r²SCAN run on orthorhombic Sc2ZrN3 (space group #71), (011) face, half a layer of Zr termination above N finished: surface energy γ = 2.7 J m-2
r²SCAN+rVV10 run on HfTe2S6 (space group C2/m) finished: average volume per atom = 24 Å³ per atom
r²SCAN+rVV10 run on defect chalcopyrite CdGa2Se4 (space group I-4), (102) surface, ending in Se over CdGa2Se3, from the bulk band edges finished: EA = 4.5 eV
RPA+ on r²SCAN's orbitals run on TiO2, O migration by the vacancy mechanism, rutile, charge +2 (remark: not checked against measurements) finished: activation energy for one hop over the second-shortest distance (2.78 Å) = 1.22 eV